{"formula": "Ta(N(CH3)2)2N adsorbed on N-terminated ε-TaN(10-11)", "xc": "rev-vdW-DF2", "nearest surface N distance from adsorbate Ta [Å]": 2.26, "shortest bond between an Ta atom of the adsorbate and an Ta atom of the surface [Å]": 2.75, "nearest surface Ta distance from adsorbate N [Å]": 2.06, "longest intra-adsorbate Ta-N bond length [Å]": 2.20, "longest intra-adsorbate C-N bond length [Å]": 1.49}